Compound & System & Method & Remark & Rising-edge energy at 0.25 Mb in the O K-edge absorption spectrum [eV] & O K-edge XAS centroid (528–548 eV) [eV] & O K-edge XAS peak position (1st of 3 peaks) [eV] & Photon energy of O K-edge absorption peak 2 of 3 [eV] & O K-edge XANES peak position (peak 3 of 3) [eV] \\
\hline
amorphous InGaZnO4 & O atom (neighbours Ga at 1.84 Å (which has 4 O), Ga at 1.85 Å (4 O), In at 2.21 Å (6 O)), defect-free, quenched sample 8, 1 eV broadening, energy scale calibrated to ZnO's measured peak & r2SCAN with half a core hole & such values missed their lab check; a learned potential made the glass & 532.58 & 538.78 & 535.4 & 537.1 & 545.2 \\